formula  space group  theory  net magnetic moment μ [μB per atom]
BeVO2  P3m1  r2SCAN+U  0.00
Pd6HgAl  P4/mmm  r2SCAN  0.00